ordered Sc₀.₆₂₅Al₀.₂₅In₀.₁₂₅N (space group Cmm2, orthorhombic) | DFT-PBEsol | density 4.888 g/cm³ | mean distance to the nearest neighbour 2.157 Å | lattice constant a 6.221 Å | lattice constant b 8.885 Å | lattice constant c 6.214 Å | mean distance from Al to its 6 nearest neighbours 2.160 Å
NaLiIn2Te4 (space group I422) | DFT-PBEsol | density 5.497 g/cm³ | mean distance to the nearest neighbour 2.974 Å | lattice constant a 8.108 Å | lattice constant c 7.076 Å | mean distance from Na to its 10 nearest neighbours 3.455 Å | mean distance from Li to its 10 nearest neighbours 3.455 Å
ordered Sn₀.₁₂₅Ge₀.₁₂₅Si₀.₇₅O₂ (space group C2/m, monoclinic) | DFT-PBEsol | density 4.944 g/cm³ | mean distance to the nearest neighbour 1.798 Å | lattice constant a 12.06 Å | lattice constant b 5.590 Å | lattice constant c 8.574 Å | β of the conventional cell 134.3 °
La₃Sc₂GaTe₉ (space group P31m, trigonal) | PBE+D3(BJ) | density 5.173 g/cm³ | mean distance to the nearest neighbour 2.847 Å | lattice constant a 7.847 Å | lattice constant c 10.38 Å | mean distance from Sc to its 4 nearest neighbours 2.814 Å | mean distance from Ga to its 4 nearest neighbours 2.674 Å
ordered HfSi₀.₅Ge₀.₅O₄ (space group Immm, orthorhombic) | DFT-PBEsol | density 7.621 g/cm³ | mean distance to the nearest neighbour 1.877 Å | lattice constant a 6.010 Å | lattice constant b 6.456 Å | lattice constant c 6.578 Å | mean distance from Si to its 6 nearest neighbours 1.842 Å
ordered Sn₀.₇₅Si₀.₂₅O₂ (space group Immm, orthorhombic) | DFT-r2SCAN | density 6.435 g/cm³ | mean distance to the nearest neighbour 1.901 Å | lattice constant a 6.151 Å | lattice constant b 6.546 Å | lattice constant c 6.565 Å | mean distance from Sn to its 6 nearest neighbours 2.055 Å
ScGaO3 (space group Cm) | DFT-PBE | density 4.634 g/cm³ | mean distance to the nearest neighbour 1.965 Å | lattice constant a 12.01 Å | lattice constant b 3.134 Å | lattice constant c 6.465 Å | β of the conventional cell 106.6 °
Sc₂O₂Se (space group I4/mmm, tetragonal) | DFT-PBEsol | density 4.630 g/cm³ | mean distance to the nearest neighbour 2.267 Å | mean distance from Sc to its 4 nearest neighbours 2.058 Å